First-principles data

The reaction triazole → C2H2N3* + H* (by N-H scission; triazole = 1,2,4-triazole) on Ru(0001) (clean surface) (1.01 nm² supercell) was studied in RPBE//r2SCAN+rVV10 (remark: not checked against measurements), where its reaction energy (from the separated reactants to the adsorbed products) equals -1.14 eV.
Within rev-vdW-DF2, H loss from cyclo[C(CHCH3)CHCHCHCH]* to the surface, giving cyclo[C(CHCH2)CHCHCHCH]* + H*, on Mo(110) (remark: not checked against measurements) is found to have a reaction energy (each species adsorbed separately) of -0.79 eV.
the elementary step CH3CH* → CH3C* + H* at the Al/Rh-terminated (110) surface of RhAl was studied in rev-vdW-DF2 (remark: not checked against measurements), where its reaction energy (each species adsorbed separately) equals -0.17 eV.
Within rev-vdW-DF2, MoF4* → MoF3* + F* on the Mo/Si-terminated (110) surface of tetragonal MoSi2 (remark: this method puts whole depositions too far uphill) is found to have a reaction energy (each species adsorbed separately) of 0.12 eV.
Within rev-vdW-DF2//r2SCAN+rVV10, the reaction O-H* + TiCl4 → O-TiCl3* + HCl (first ligand exchange) on hydroxylated β-Ga2O3(010), with 5.8 terminal OH and 5.8 bridging OH per nm² (1.37 nm² cell) (remark: not checked against measurements; other bonds change too) is found to have a reaction energy (from the separated reactants to the separated products) of -0.72 eV, a reaction energy (from the separated reactants to the adsorbed products, before desorption) of -1.16 eV and a desorption energy of the gaseous product of 0.44 eV.
Within rev-vdW-DF2, C5H5* → cyclo[CCHCHCHCH]* + H* on Co/Si-terminated CoSi2(110) (remark: not checked against measurements) is found to have a reaction energy (each species adsorbed separately) of 0.38 eV.
The reaction N-H* + N-GaMe2* → (N)2GaMe* + CH4 (later ligand exchange; following N-H* + GaMe3 → N-GaMe2* + CH4; the grafted Ga is bonded to one N and one NH2 of the surface) on GaN(10-10), with one NH2 on each top Ga and one H on each top N (0.99 nm² cell) was studied in r2SCAN+rVV10 (remark: not checked against measurements), where its reaction energy (to the separated products, at the best site found) equals 0.59 eV.
The ligand transfer O* + CCl4 → O-CCl3* + Cl*, which hands Cl to a top In atom (originally bonded to 5 O) on clean In2O3(111), bixbyite (D5_3) structure (1.78 nm² surface cell) was studied in HSE06-D3(BJ)//r2SCAN+rVV10 (remark: not checked against measurements; the ligand ends on another atom), where its reaction energy (from the separated reactants to the product) equals -3.09 eV.